compound & symmetry & functional & interband imaginary permittivity ε″ at 3 eV & interband imaginary permittivity ε″ at 5 eV \\
\hline
Zr$_5$W & Cm, No. 8 & r²SCAN & 16 & 11 \\